Calculated properties

formula	symmetry	case	theory	remark	result
tetragonal AlPO4	I-4	-2.25% biaxial strain in the (001) plane	GLLB-SC	doubtful	hole effective mass (harmonic mean over directions) 5.072 mₑ
rhombohedral Ga7Te10	R32	at 6 GPa	PBEsol	-	hole effective mass (harmonic mean over directions) 0.922 mₑ
rhombohedral FeMg3S8	R-3	-	PBEsol	doubtful: the gap is so narrow that the bands may be inverted	hole effective mass (harmonic mean over directions) 1.485 mₑ
monoclinic Li2TiO3	C2/c	-2.4% biaxial strain in the (001) plane	r2SCAN	doubtful	hole effective mass (harmonic mean over directions) 1.284 mₑ
CdInAlO4	-	sheet	TPSS	-	hole effective mass (harmonic mean over directions) 0.635 mₑ
Bi2FeAlO6	R3	+1.5% biaxial strain in the (0001) plane, other dimensions held	LDA	doubtful	hole effective mass (harmonic mean over directions) 7.318 mₑ
orthorhombic BaPbZr2O6	Pmm2	-	PBE	doubtful	hole effective mass (harmonic mean over directions) 1.803 mₑ
rhombohedral ScZnInO4	R3m	-	r2SCAN	-	hole effective mass (harmonic mean over directions) 1.905 mₑ
SnSi5C6	P3m1	at 6 GPa	PBEsol	-	hole effective mass (harmonic mean over directions) 0.616 mₑ
monoclinic LiBiO3	C2/m	-	PBE	-	hole effective mass (harmonic mean over directions) 1.682 mₑ
GaAl6N7	R3m	-	r2SCAN	-	hole effective mass (harmonic mean over directions) 0.731 mₑ
cubic ordered AlSb0.75As0.25	P-43m	-	PBE	-	hole effective mass (harmonic mean over directions) 0.164 mₑ; Hill-averaged shear modulus GH 30.86 GPa; isotropic Young's modulus in the Voigt–Reuss–Hill (VRH) scheme 77.53 GPa; elastic tensor component C11 82.05 GPa; elastic tensor component C12 38.42 GPa
triclinic ScInTiSiO7	P1	-	PBEsol	-	hole effective mass (harmonic mean over directions) 1.721 mₑ
Ta2O5	Cm	-	PBE	-	hole effective mass (harmonic mean over directions) 2.289 mₑ
trigonal Ga3Sc2AlPN5	P3	+1.5% biaxial strain in the (11-20) plane	LDA	-	hole effective mass (harmonic mean over directions) 0.657 mₑ
orthorhombic ScPb2NbO6	Pmm2	-	TPSS	doubtful	hole effective mass (harmonic mean over directions) 0.560 mₑ
Sc2GaAlO6	R3	-	PBEsol	doubtful	hole effective mass (harmonic mean over directions) 1.071 mₑ
monoclinic In2Ga3AlP6	Cm	-	PBEsol	-	hole effective mass (harmonic mean over directions) 0.268 mₑ
rhombohedral LiBiO2	R-3m	-	r2SCAN	-	hole effective mass (harmonic mean over directions) 1.181 mₑ
cubic CsKSnCl6	F-43m	-	rev-vdW-DF2	doubtful	hole effective mass (harmonic mean over directions) 1.506 mₑ
trigonal NaAgBr2	P3m1	-	vdW-DF2	-	hole effective mass (harmonic mean over directions) 1.281 mₑ
PbSe	-	sheet, +1.2% biaxial strain in its plane	PBE	-	hole effective mass (harmonic mean over directions) 0.145 mₑ; E_strained − E_unstrained 2.846 meV/atom; average in-plane stress σ2D (+ tensile, − compressive) 0.804 N/m
HfZrSi2O8	Pmm2	on the lattice of HfZrTi2O8	LDA	doubtful	hole effective mass (harmonic mean over directions) 1.753 mₑ
cubic CaTiO3	-	-	r2SCAN	doubtful	hole effective mass (harmonic mean over directions) 1.151 mₑ
orthorhombic Pb2ScTaO6	Pmm2	-	LDA	doubtful	hole effective mass (harmonic mean over directions) 0.536 mₑ
trigonal ordered Ga0.5Al0.5As	P3m1	+3% biaxial strain in the (0001) plane	PBEsol	-	hole effective mass (harmonic mean over directions) 0.128 mₑ; E_strained − E_unstrained 19.71 meV/atom; average in-plane normal stress (+ tensile, − compressive) 4.383 GPa
monoclinic SnGe2SiO8	C2/m	-	r2SCAN	-	hole effective mass (harmonic mean over directions) 1.392 mₑ
monoclinic ordered Sc0.5Al0.5N	Cm	-	SCAN	-	hole effective mass (harmonic mean over directions) 2.896 mₑ
monoclinic Y2ZrSiO7	Cm	-	r2SCAN	doubtful	hole effective mass (harmonic mean over directions) 5.313 mₑ
BaSrTi2O6	P4mm	+1.6% uniaxial strain along [110], other dimensions held	revPBE	doubtful	hole effective mass (harmonic mean over directions) 1.206 mₑ
rhombohedral GeBi2Se2Te2	R3m	-	rVV10	doubtful: the gap is so narrow that the bands may be inverted	hole effective mass (harmonic mean over directions) 0.151 mₑ
trigonal ordered In0.25Ga0.75P	P3m1	-	PBE	-	hole effective mass (harmonic mean over directions) 0.264 mₑ